LAK predicts that vanadium on the Hf site (site 1 of 2) in Hf2Si3C5 in No. 8 (1/6 substitution) has a computed max. energy gap near E_F of 0.455 eV and a computed highest occupied to lowest unoccupied eigenvalue gap of 0.000 eV.